First-principles data

Formula; Symmetry; Case; Theory; Remark; Result
Sc₅Si₃; I4/mcm, No. 140; (1 0 1)-oriented surface, film thickness 7.1 Å; r2SCAN+rVV10; -; surface energy 1.53 J/m²
Pb₆S₅Se; C2/m, No. 12; -; DFT (r2SCAN); doubtful; directional harmonic mean hole mass ⟨1/m_h*⟩⁻¹ 0.149 m₀
Ir₃Al₄; R3̄m, No. 166; neutral Al vacancy defect (11-fold site), 28-atom host supercell, Al-rich regime; DFT (r2SCAN); -; energy of formation 3.92 eV
Y₃ScPd₈Cu₄; Immm, No. 71; -; SevenNet-l3i5 (machine-learned potential); -; volume per atom 17.0 Å³ per atom
Ca₂AgAuAs₂; P6̄m2, No. 187; (112̄0)-oriented surface, film thickness 4.4 Å; DFT (r2SCAN); -; E_vac − E_CBM 3.37 eV
La₅Co₂Ge; Fmmm, No. 69; -; BEEF-vdW; -; average DOS within approximately ±0.4 eV of the Fermi level 0.994 states/eV per atom
copper monoxide; P4₂/mmc, No. 131; neutral Cu vacancy defect, 32-atom supercell at +1.5% equibiaxial strain parallel to (001), Cu-rich growth conditions; PET-OMat-S (machine-learned potential); -; energy of formation 1.34 eV
CuNb2O6; P-1; (100) surface, 3.6 Å film; DFT-PBEsol; not the ground state; surface energy 0.59 J/m²
Ba₃Ga₂; P4/mbm, No. 127; neutral Ba vacancy defect (15-fold site), 40-atom host supercell, Ba-rich regime; PET-OMat-S (machine-learned potential); -; energy of formation 1.28 eV
InBiO₂; -; (101̄0) slab, ≈9-Å-thick layer with the outermost Bi substituted by As, indices in the ordered crystal's lattice basis; rev-vdW-DF2; -; work function φ 4.60 eV
HfTeSe4; C2/m; -; TASK; doubtful; electron effective mass m* 0.19 m₀
AlSCl; P3m1, No. 156; two-dimensional crystal, number of layers: 2; DFT (r2SCAN); doubtful; ionization potential 8.19 eV
Ga2AlN2P; Imm2; (100) surface, 5.1 Å film; r2SCAN+SOC; doubtful: it includes the strain energy of another functional's geometry; surface energy 1.25 J/m²
GeBiTe₃; P3̄1m, No. 162; -; r2SCAN+D3(BJ); -; heat of formation -0.19 eV atom⁻¹
Ba₈ZnGa₂; C2/m, No. 12; (1 1 0)-oriented surface, film thickness 16.4 Å; hybrid DFT (HSE06); -; work function φ 2.29 eV
Ti₃Zn₂O; -; (001) slab, ≈8-Å-thick layer with the outermost Ti substituted by Hf, indices in the ordered crystal's lattice basis; DFT-PBEsol; -; work function φ 3.62 eV
LaTi₂Rh₂; I4/mmm, No. 139; -; DFT (r2SCAN); -; average DOS within approximately ±0.4 eV of the Fermi level 0.885 states/eV per atom
Ti₂Si₂MoC₅; P3m1, No. 156; Pt at the Ti position (site 1 of 2), 1-in-8 replacement; SCAN; doubtful: it includes the strain energy of another functional's geometry; substitutional energy 2.19 eV
CaPS₃; C2/m, No. 12; two-dimensional crystal, layer count 1; MS-B86bl; -; ionization potential 6.94 eV
Ca2ScAg3; P4/mmm; In substituting for Ag (14-fold site), 1 in 12; DFT (r2SCAN); -; "a 3.557 Å; lattice constant c 11.10 Å; average nearest-neighbor distance at the 14-coordinate dopant site 3.431 Å; change in average atomic volume 1.172 %"
Ag8Cu; P-31m; neutral Cu-on-Ag antisite (next to 9 Ag and 3 Cu), 27-atom cell, Cu-rich; hybrid DFT (HSE06); doubtful: it includes the strain energy of another functional's geometry; energy of formation 0.22 eV
CdSe; Fm-3m; Sr substituting for Cd, 1 in 16; BEEF-vdW; -; substitutional energy -3.13 eV
W4Pt5Cu; P4/mmm; -; DFT-PBEsol; -; volume per atom 14.7 Å³ per atom
YWO₄; C2/c, No. 15; Ti at the Y position, 1-in-4 replacement; hybrid DFT (HSE06); -; "average DOS within approximately ±0.4 eV of the Fermi level 0.007 states/eV per atom; net spin magnetization integrated over the cell 3 μ_B; largest local spin magnetic moment μ_spin 0.850 μ_B"